GaAl4PSb4 [R3m, rhombohedral] by LDA → enthalpy of formation -0.23 eV per atom
Pd7Ga [Fm-3m], on the lattice of Pd7Sn by HSE → DOS within ~0.2 eV of EF 1.002 states/eV per atom
NbIr7 [Fm-3m, cubic], on the lattice of ZrIr7 by LDA → DOS within ~0.2 eV of EF 0.834 states/eV per atom
Ti2GaN [R-3m] by r²SCAN → atomic volume 12.9 Å³/atom
NaCl-type ScSe, +2% biaxial strain in the (001) plane by GW (G0W0 from PBEsol) → DOS within ~0.2 eV of EF 0.600 states/eV per atom, mean Fermi velocity ⟨vF⟩ 6.794 10⁵ m/s
SrCdO2 [P3_121, trigonal] by r²SCAN → conduction-band effective mass 0.38 m₀
KAlSnO4 [I-4, tetragonal] by SOGGA11 → enthalpy of formation -1.85 eV per atom
In3Ga2P4Sb [Cm, monoclinic] by r2SCAN+SOC (remark: doubtful: it includes the strain energy of another functional's geometry) → formation energy referenced to the Cm phases of In5P4Sb and Ga5P4Sb 3.054 meV per atom
Sb2STe2 [C2/m, monoclinic] by TPSSh → calculated E_gap 0.46 eV
BaEu4Na [P4/mmm, tetragonal] by r²SCAN → enthalpy of formation 0.01 eV per atom
Ba4P2O [Cmce, orthorhombic], -0.5% biaxial strain in the (001) plane by PET-MAD-S 1.6 (machine-learned potential) → atomic volume 31.7 Å³/atom
rhombohedral CdSnO3, +1.5% uniaxial strain along [11-20], other dimensions held by MACE-MPA-0 (machine-learned potential) → total energy per atom referenced to zero strain 2.200 meV per atom, uniaxial tensile stress (negative in compression) 3.441 GPa
SiGe5P8 [Cc] by r²SCAN → average nearest-neighbor distance around Si (CN = 4) 2.260 Å, average nearest-neighbor distance around Ge (CN = 4) 2.341 Å
NiPtAg2O4 [P2/m, monoclinic], -3% uniaxial strain along [010] by r²SCAN → lowest optical phonon frequency at Γ (imaginary shown as negative) 10.39 cm⁻¹
MgSiO3 [C2/m, monoclinic], +2.4% biaxial strain in the (001) plane by r²SCAN → lowest optical phonon frequency at Γ (imaginary shown as negative) 149.0 cm⁻¹, mean κ_lat (T = 300 K) 20.10 W m⁻¹ K⁻¹, κl,avg (300 K, no isotope scattering) 20.42 W m⁻¹ K⁻¹; vs measured: unstrained MgSiO3 (enstatite, Pbca): thermal conductivity 4.5 W/(m K) (298 K, average of literature measurements, mostly 20-35 C)
SrCa3Ag6Al2 [R3m, rhombohedral] by GGA-PBEsol (remark: without LO-TO splitting) → highest Γ-point phonon frequency 240 cm⁻¹
Zr2PdNi3In2 [P-4m2, tetragonal] by GGA-PBEsol → lowest optical phonon frequency at Γ (imaginary shown as negative) 61.76 cm⁻¹, phonon contribution to the basal-plane electrical resistivity at room temperature 63.61 μΩ·cm, phonon-limited resistivity along the c axis at room temperature 67.65 μΩ·cm, dimensionless electron–phonon coupling λel-ph 0.849, mean free path of electrons at room temperature 1.974 nm
Ti2Ni3 [C2/m, monoclinic], on the lattice of Ti2Pt3 by r²SCAN → DOS within ~0.2 eV of EF 1.057 states/eV per atom
ZnSbO2I [P21/m] by GGA-PBEsol (remark: doubtful) → conduction-band effective mass 1.09 m₀
ilmenite-type ZnGeO3, +2.4% biaxial strain in the (0001) plane by HSE06+BSE → index of refraction n at a wavelength of 589 nm accounting for electron-hole attraction 2.039
BaThF6 [Fm-3m] by r²SCAN → lowest optical phonon frequency at Γ (imaginary shown as negative) 27.56 cm⁻¹, mean high-frequency relative permittivity 1.790, directionally averaged long-wavelength refractive index 1.338, birefringence n∥ − n⊥ relative to the optic axis 0.000
Mg2Hg3Zn3Te8 [P3m1, trigonal] by PET-OMAD-S+D3(BJ) (machine-learned potential) → enthalpy of formation -0.30 eV per atom
AuCu4Ag [F-43m] by r2SCAN+SOC → enthalpy of formation 0.03 eV per atom
Sr2Rh [Fm-3m] by TM (remark: doubtful: the average over energy may be far from the value at the Fermi level itself, and can even change the other way) → DOS within ~0.2 eV of EF 0.981 states/eV per atom
NaInCl4 [I-4, tetragonal] by GGA-PBEsol → mean high-frequency relative permittivity 2.430, directionally averaged long-wavelength refractive index 1.559, birefringence n∥ − n⊥ relative to the optic axis -0.022
Ga2SiTe [I-42d, tetragonal] by GGA-PBEsol → directional harmonic mean hole mass ⟨1/mh*⟩⁻¹ 0.130 m₀, isotropic shear modulus μ (Hill approximation) 31.46 GPa, VRH Young's modulus 79.68 GPa, elastic stiffness coefficient c11 85.38 GPa, elastic stiffness coefficient c12 42.73 GPa
Al4PAsSb2 [R3m, rhombohedral] by GGA-PBEsol (remark: doubtful) → conduction-band effective mass 0.17 m₀
BaSrAu4 [Immm] by BEEF-vdW → enthalpy of formation -0.79 eV per atom
InAl2P2Sb [P3m1, trigonal], +3.6% biaxial strain in the (0001) plane by LDA → atomic volume 25.3 Å³/atom
MoCu [P4/mmm, tetragonal], on the lattice of MoIr by v2-sregTM → DOS within ~0.2 eV of EF 0.877 states/eV per atom, mean Fermi velocity ⟨vF⟩ 4.619 10⁵ m/s
PtAu5 [Cmmm, orthorhombic] by HISS (remark: without LO-TO splitting) → highest Γ-point phonon frequency 154 cm⁻¹
Ba6Sr2CaZn3 [Cmm2, orthorhombic] by r²SCAN → DOS within ~0.4 eV of EF 1.124 states/eV per atom, max. Γ phonon freq. (computed cell) 129.7 cm⁻¹, formation energy referenced to the P4mm phases of Ba2SrZn and Ba2CaZn 1.887 meV per atom